DFT results

beta-gallium(III) oxide, C incorporated on the O sublattice, charge +1, spin 1/2, on the O site with 3 Ga at a mean 1.87 Å, about Cs symmetry, nucleus: Ga with 5 O at 1.90 to 2.07 Å, 2.99 Å from the atom with the most spin | r2SCAN on HSE06 geometries (remark: this charge is never the stable one; the isotropic part lacks core polarization; in a test radical the isotropic part was over 25% off the all-electron value) | isotropic ⁶⁹Ga hyperfine coupling a 37.7 MHz | axial ⁶⁹Ga hyperfine coupling b (A∥ = a + 2b) 2.12 MHz
1T-platinum ditelluride | PBEsol + Boltzmann transport with electron-phonon scattering (remark: the same calculation in r2SCAN missed its lab check; without dispersion, so weakly bound layers or chains may lie too far apart) | phonon-limited resistivity at 295 K (along a) 16.8 μΩ cm | phonon-limited resistivity at 295 K (along c) 20.2 μΩ cm | phonon-limited resistivity at 295 K (from the conductivity's mean over directions) 17.8 μΩ cm | electron mean free path at 295 K, as ρλ over the phonon-limited resistivity 9.12 nm